Simulation summary

a free-standing (101) film of 8 cation layers cut from polar orthorhombic (Pca21) HfO2, polar axis c, with 1 × (3 O replaced by 2 N) on each face per 36 Å² cell, faces named by its polarization as cut / r2SCAN+rVV10 (remark: not checked against measurements; the film left that phase as it relaxed, and what it became depends on the search) / slab excess energy over the bulk crystal and isolated NH3 and H2O at 0 K, divided by the combined area of both faces 4.156 J m-2 / relative energy ΔE with the bulk m-phase (P21/c) and isolated NH3 and H2O at 0 K as reference states 1224.8 meV per cation / formation energy from the clean slab per 2 N substituted for 3 O (NH3 consumed, H2O released, negative if exothermic) 4.057 eV / E_vac at the face with positive polarisation charge referenced to E_vac at the face with negative polarisation charge 0.01 eV
a free-standing (001) film of 8 cation layers cut from polar orthorhombic (Pca21) Hf0.5Zr0.5O2, polar axis c, Hf and Zr in alternate planes, with 2 H2O taken up on each face per 26 Å² cell, faces named by its polarization as cut / HSE06 on r2SCAN+rVV10 geometries (remark: not checked against measurements; the film left that phase as it relaxed, and what it became depends on the search) / slab energy in excess of the bulk crystal and free H2O at 0 K, divided by the total area of both surfaces -0.198 J m-2 / total energy referenced to the bulk monoclinic (P21/c) crystal and isolated H2O molecules at T = 0 K 26.3 meV per cation